formula  symmetry  case  theory  remark  static dielectric constant
wurtzite beryllium telluride  -  -  DFT (PBEsol)  -  8.4
trigonal AlBN<sub>2</sub>  P3m1, #156  -  DFT (PBEsol)  -  10.3
YInN2  P3m1  -  DFT (PBE)  doubtful  14.3
Ca3P2  P-3m1  -1% uniaxial strain along [11-20]  DFT (PBEsol)  -  16.5
monoclinic Al<sub>2</sub>Ga<sub>2</sub>P<sub>3</sub>As  Pm, #6  -  DFT (PBEsol)  doubtful  12.1
orthorhombic ZnCdSeS  Pmm2, #25  (001) in-plane biaxial strain of -2%  DFT (PBE)  doubtful  10.7
monoclinic ordered Sn<sub>0.25</sub>Si<sub>0.75</sub>O<sub>2</sub>  C2/m, #12  ε<sub>biax</sub> = +2% in the (010) plane, all other strains zero  DFT (PBEsol)  -  17.8
NaAgClBr  R3m  +3% biaxial strain in the (0001) plane, other dimensions held  DFT (PBE)  -  15.9